Simulation summary

Task: estimate the Boltzmann transport at a constant relaxation time (r2SCAN's bands fitted to HSE06's, with spin-orbit coupling) result for vacancy-ordered double perovskite Cs₂TiCl₆.
Answer: conductivity effective mass m*c at 600 K for a hole concentration of 10²¹ cm⁻³ 3.18 m₀, p-type Seebeck coefficient S (CRTA, p = 10²¹ cm⁻³, T = 600 K) 216 μV/K, n-type power factor anisotropy at 600 K (best-axis peak over worst-axis value at the same doping) 1.0, ratio of the maximum p-type power factor along the best axis to the worst-axis power factor at the same carrier concentration and 600 K 1.0, complexity factor Nv*K* for n-type doping of 10²¹ carriers/cm³ at 600 K 0.5 and Nv*K* (p = 10²¹ cm⁻³, T = 600 K) 2.3

Task: estimate the Boltzmann transport at a constant relaxation time (r2SCAN's bands fitted to HSE06's, with spin-orbit coupling) result for Cs₂Cu₂TiSe₄ [P4₂/mcm].
Answer: conductivity effective mass m*c at 600 K for a hole concentration of 10²¹ cm⁻³ 2.57 m₀, p-type Seebeck coefficient S (CRTA, p = 10²¹ cm⁻³, T = 600 K) 143 μV/K, n-type power factor anisotropy at 600 K (best-axis peak over worst-axis value at the same doping) 5.2, ratio of the maximum p-type power factor along the best axis to the worst-axis power factor at the same carrier concentration and 600 K 1.6, complexity factor Nv*K* for n-type doping of 10²¹ carriers/cm³ at 600 K 0.3 and Nv*K* (p = 10²¹ cm⁻³, T = 600 K) 1.2